First-principles data

Crystal & Space group & Case & Functional & Remark & Formation enthalpy [eV] \\
\hline
matlockite-type BaFCl & #129 & neutral fluorine vacancy (V_F), 24 atoms per supercell, pure elements as reference & DFT (r2SCAN) & - & 6.7 \\
SrMg2InGe & #107 & neutral antisite magnesium on the indium sublattice (Mg_In), 25 atoms per supercell, pure elements as reference & TM & doubtful: it includes the strain energy of another functional's geometry & 0.6 \\
HfMoFe4 & F-43m & neutral Mo-on-Hf antisite, 24-atom cell, from the pure elements & PET-OMat-S (machine-learned potential) & - & 0.6 \\
In7AsSb6 & #119 & neutral antisite arsenic on the indium sublattice (As_In) (site 2 of 4), 28 atoms per supercell, pure elements as reference & hybrid DFT (HSE06) & doubtful: it includes the strain energy of another functional's geometry & 1.7 \\
HfSnS3Te & #8 & neutral antisite tin on the sulfur sublattice (Sn_S) (site 2 of 6), 24 atoms per supercell, pure elements as reference & r²SCAN+D3(BJ) & - & 1.8 \\
CdHg2Zn3S6 & #156 & neutral mercury vacancy (V_Hg) (site 1 of 2), 48 atoms per supercell, pure elements as reference & DFT (r2SCAN) & doubtful & 2.2 \\
Zn5S2SeTe2 & #160 & neutral sulfur vacancy (V_S) (site 2 of 2), 40 atoms per supercell, pure elements as reference & DFT (r2SCAN) & - & 4.1 \\
ZrCd3 & #221 & neutral antisite cadmium on the zirconium sublattice (Cd_Zr), in the cadmium-rich limit, using a cell of 32 atoms & GAM & doubtful: it includes the strain energy of another functional's geometry & 0.7 \\
Ta4Cr9 & #166 & neutral tantalum vacancy (V_Ta) (16-fold site), in the chromium-rich limit, using a cell of 52 atoms & r²SCAN+rVV10 & - & 5.7 \\
Ta3Nb3AsP5 & #1 & neutral tantalum vacancy (V_Ta) (next to 2 As and 4 P), 48 atoms per supercell, pure elements as reference & DFT (PBEsol) & - & 4.0 \\
MgHfAl2 & P4/mmm & neutral Al vacancy, 32-atom cell, from the pure elements & mBEEF & doubtful: it includes the strain energy of another functional's geometry & 1.9 \\
Mg3In2SnO8 & #8 & neutral lithium interstitial (Li_i), 28 atoms per supercell, pure elements as reference & rev-vdW-DF2 & doubtful: it includes the strain energy of another functional's geometry & -0.2 \\
Sc2Co2Si & #12 & neutral scandium vacancy (V_Sc), 35 atoms per supercell, pure elements as reference & DFT (r2SCAN) & - & 3.1 \\
TaNbRu4Co2 & P4/mmm & neutral Nb-on-Ta antisite, 32-atom cell, from the pure elements & MACE-MPA-0 (machine-learned potential) & - & 0.3 \\
TiNi2CuAl2 & #38 & neutral antisite copper on the titanium sublattice (Cu_Ti), 24 atoms per supercell, pure elements as reference & DFT (PBEsol) & - & 0.4 \\
Sn3Ge11 & R3m & neutral Ge vacancy (site 7 of 11), 42-atom cell, Ge-rich & r²SCAN+rVV10 & doubtful: it includes the strain energy of another functional's geometry & 1.4 \\
MoSn2 & I4/mcm & neutral H interstitial, 24-atom cell, Mo-rich & SevenNet-0 (machine-learned potential) & - & 0.7 \\
Ga5AlN6 & #25 & neutral gallium vacancy (V_Ga) (site 2 of 3), 48 atoms per supercell, pure elements as reference & DFT (r2SCAN) & - & 7.4 \\
Cd4Zn3S6Se & #160 & neutral sulfur vacancy (V_S) (site 5 of 6), 42 atoms per supercell, pure elements as reference & r²SCAN+D4 & doubtful: it includes the strain energy of another functional's geometry & 4.4 \\
Sn2Si4C5Ge & #3 & neutral interstitial tin (Sn_i), 48 atoms per supercell, pure elements as reference & r²SCAN+D3(BJ)-ATM & - & 6.1 \\
Sr4RuFe3O12 & P4/mmm & neutral Sr vacancy, 40-atom cell, from the pure elements & DFT (PBEsol) & doubtful & 6.8 \\
Ge3Si2 & #119 & neutral silicon vacancy (V_Si) (site 2 of 2), in the silicon-rich limit, using a cell of 30 atoms & DFT (r2SCAN) & - & 3.1 \\
ZrTiZn4 & #216 & neutral zinc vacancy (V_Zn), 24 atoms per supercell, pure elements as reference & r²SCAN+D3(BJ) & - & 2.0 \\
Ti3Ta2Nb2N7 & #8 & neutral tantalum vacancy (V_Ta) (site 1 of 2), 42 atoms per supercell, pure elements as reference & DFT (PBEsol) & - & 3.1 \\